Simulation summary

CoAg3Cu2Sn6 in P-3m1 by SevenNet-l3i5 (machine-learned potential) → enthalpy of formation 0.0 eV per atom
tetragonal O5SiW in No. 107 by r2SCAN → enthalpy of formation -2.3 eV per atom
orthorhombic NbTi3Si8 (niobium titanium silicide) in No. 25 by PET-OMAD-S (machine-learned potential) → enthalpy of formation -0.6 eV per atom
rhombohedral Li2O6SnTe in No. 146 by revTPSS → enthalpy of formation -1.6 eV per atom
ScAlGa2O6 in R3 by PBEsol → enthalpy of formation -2.6 eV per atom
trigonal AsClCuP in No. 156 by PBE+D3(BJ) → enthalpy of formation -0.2 eV per atom
cubic Mo6SnAs (molybdenum tin arsenide) in No. 200 by PET-OMAD-S (machine-learned potential) → enthalpy of formation 0.0 eV per atom
trigonal Mo2SeTe3 in No. 156 by rev-vdW-DF2 → enthalpy of formation -0.3 eV per atom
Rb2MnVF8 in P2/c by PBE+U → enthalpy of formation -3.1 eV per atom
half-Heusler BiPdY by PET-MAD-S 1.6 (machine-learned potential) → enthalpy of formation -1.1 eV per atom
orthorhombic GeMo2Si3 in No. 38 by PBE → enthalpy of formation -0.4 eV per atom
trigonal Mo2Se7TeW2 in No. 156 by vdW-DF-C09 (remark: doubtful: it includes the strain energy of another functional's geometry) → enthalpy of formation -0.5 eV per atom
AuAg12In3 in Pmmm by WC (remark: doubtful: it includes the strain energy of another functional's geometry) → enthalpy of formation -0.1 eV per atom
monoclinic Cd5ZnS6 (cadmium zinc sulfide) in No. 8 by PET-OMat-S (machine-learned potential) → enthalpy of formation -0.7 eV per atom
tetragonal MgGa2Se4 (magnesium gallium selenide) in No. 121 by PBEsol (remark: doubtful: it includes the strain energy of another functional's geometry) → enthalpy of formation -0.7 eV per atom
Pt2GeSi2 in I4/mmm by optB86b-vdW (remark: doubtful: it includes the strain energy of another functional's geometry) → enthalpy of formation -0.3 eV per atom